Formula; Symmetry; Case; Functional; Remark; Result
hexagonal ordered InSe0.5S0.5; P-6m2, #187; (0001) biaxial strain, ε = +1%; rev-vdW-DF2; -; "strain energy per atom 1.369 meV/atom; avg. in-plane stress (+ = tension) 0.776 GPa"
triclinic MnReS4; P-1, #2; -1.5% [001] uniaxial strain; MACE-MPA-0+D3(BJ) (machine-learned potential); -; "strain energy per atom 2.003 meV/atom; uniaxial stress (+ tensile, − compressive) -2.434 GPa"
rhombohedral RuCo2Ni2Si10; R-3m, #166; (0001) biaxial strain, ε = +1%; SevenNet-l3i5 (machine-learned potential); -; "strain energy per atom 1.265 meV/atom; avg. in-plane stress (+ = tension) 1.514 GPa"
γ-CuBr; -; +1% [111] uniaxial strain; PBEsol; -; strain energy per atom 0.186 meV/atom
cassiterite (SnO2); -; -0.75% [100] uniaxial strain; PW91; -; "strain energy per atom 0.279 meV/atom; uniaxial stress (+ tensile, − compressive) -0.830 GPa"
orthorhombic TaW3; Ama2, #40; +0.75% [001] uniaxial strain; EAM (force field); -; "strain energy per atom 0.780 meV/atom; uniaxial stress (+ tensile, − compressive) 1.965 GPa"
CsCl-type TiRu; -; under biaxial strain of -2.4% in the (001) plane, other dimensions fixed; PET-OMAD-S (machine-learned potential); -; "strain energy per atom 27.15 meV/atom; avg. in-plane stress (+ = tension) -13.59 GPa"
6H-SiC; -; (0001) biaxial strain, ε = +4.5%; PET-OMAD-S+D3(BJ) (machine-learned potential); -; "strain energy per atom 68.44 meV/atom; avg. in-plane stress (+ = tension) 21.95 GPa"
rock-salt LiCl; -; (110) biaxial strain, ε = +1.5%; MACE-MPA-0 (machine-learned potential); -; "strain energy per atom 1.907 meV/atom; avg. in-plane stress (+ = tension) 1.152 GPa"
TiCo; Pm-3m; +1.5% biaxial strain in the (001) plane, other dimensions held; PET-OMat-S (machine-learned potential); -; "strain energy per atom 6.242 meV/atom; avg. in-plane stress (+ = tension) 4.897 GPa"
monoclinic Mg4CdZnAs4; Pm, #6; (100) biaxial strain, ε = -0.5%; PET-OMat-S+D3(BJ) (machine-learned potential); -; "strain energy per atom 0.312 meV/atom; avg. in-plane stress (+ = tension) -0.497 GPa"
tetragonal CrTaO4; I41md, #109; (110) biaxial strain, ε = +0.8%; CHGNet 0.3.0 (machine-learned potential); -; "strain energy per atom 0.882 meV/atom; avg. in-plane stress (+ = tension) 1.517 GPa"
tetragonal Pt2Cu3Al5; P4/mmm, #123; (001) biaxial strain, ε = -1.5%; EAM (force field); doubtful: it relaxed to a cell whose proportions differ from the given one's by over 8%; "strain energy per atom 2.042 meV/atom; avg. in-plane stress (+ = tension) -1.372 GPa"
tetragonal Cu2CdSiSe4; I-4, #82; (001) biaxial strain, ε = +1.2%; PET-OMAD-S (machine-learned potential); -; "strain energy per atom 1.283 meV/atom; avg. in-plane stress (+ = tension) 0.771 GPa"
tetragonal Ba3ZrSn2O9; P4/mmm, #123; +1% [001] uniaxial strain; rigid-ion Morse (force field); -; "strain energy per atom 1.088 meV/atom; uniaxial stress (+ tensile, − compressive) 2.410 GPa"
Al3InAs4; P-43m; +0.5% uniaxial strain along [110]; PBE+D3; -; "strain energy per atom 0.159 meV/atom; uniaxial stress (+ tensile, − compressive) 0.469 GPa"
trigonal Pt3S2Se4; P3m1, #156; (0001) biaxial strain, ε = +0.5%; r²SCAN+D3(BJ)-ATM; doubtful: it relaxed to a cell whose proportions differ from the given one's by over 8%; "strain energy per atom 0.588 meV/atom; avg. in-plane stress (+ = tension) 0.892 GPa"
hexagonal HfV4C3; P63/mmc, #194; +2% strain along [0001], no Poisson relaxation; GFN1-xTB (tight binding); doubtful: it relaxed to a cell whose proportions differ from the given one's by over 8%; "strain energy per atom 4.170 meV/atom; uniaxial stress (+ tensile, − compressive) 5.200 GPa"
Mo7W; Im-3m; -1% uniaxial strain along [001]; PBEsol; -; "strain energy per atom 2.180 meV/atom; uniaxial stress (+ tensile, − compressive) -4.342 GPa"
MgZnSc4O8; F-43m; -2.4% uniaxial strain along [001]; SevenNet-l3i5 (machine-learned potential); -; "strain energy per atom 2.987 meV/atom; uniaxial stress (+ tensile, − compressive) -3.181 GPa"
SnSe; -; atomically thin sheet, isotropic in-plane strain of +2%; PET-OMat-S (machine-learned potential); -; "strain energy per atom 5.271 meV/atom; mean normal membrane stress (tension positive) 0.827 N/m"
orthorhombic TaNbAsP; Imm2, #44; (100) biaxial strain, ε = -1.6%; PET-MAD-S 1.6 (machine-learned potential); -; "strain energy per atom 7.893 meV/atom; avg. in-plane stress (+ = tension) -4.771 GPa"
monoclinic RuCo2NiSi8; C2/m, #12; (010) biaxial strain, ε = -1%; GFN1-xTB (tight binding); -; "strain energy per atom 1.393 meV/atom; avg. in-plane stress (+ = tension) -1.687 GPa"
Ni4GeSi3; Pm; +1.5% uniaxial strain along [001]; MACE-MPA-0 (machine-learned potential); -; "strain energy per atom 1.071 meV/atom; uniaxial stress (+ tensile, − compressive) 1.855 GPa"